- ordered Tl2Zn0.5Hg0.5SnS4 (No. 3): PET-OMat-S (machine-learned potential) E_form -0.4 eV per atom
- Sr3EuMg4Bi8 (Amm2): r2SCAN largest on-site spin moment 6.951 μB, EuMgBi2–SrMgBi2 mixing energy (I4/mmm endmembers as reference) 0.374 meV/atom